Calculated properties

According to HSE06 on r2SCAN geometries, an O atom (bonded to 1 In and 2 Ga; 2.77 Å from the defect) at an O vacancy (charge 0; the missing O was bonded to 1 In, 1 Ga and 2 Zn; nearest metals Ga at 1.5 Å, In at 1.9 Å, Zn at 2.2 Å, Zn at 2.5 Å and In at 3.5 Å) in a-InGaZnO4 (cooling rate 270 K/ps) (remark: such values missed their lab check; a learned potential made the glass) has a ¹⁷O quadrupolar coupling constant C_Q of 6.32 MHz.